{"formula": "double perovskite Ba₂MnReO₆", "xc": "r2SCAN", "shear modulus of elasticity [GPa]": 63, "E-modulus [GPa]": 165}
{"formula": "ordered VW₀.₅Mo₀.₅", "sg": "Fm3̄m", "xc": "r2SCAN, from the optical spectrum", "ωp,intra [eV]": 7.75}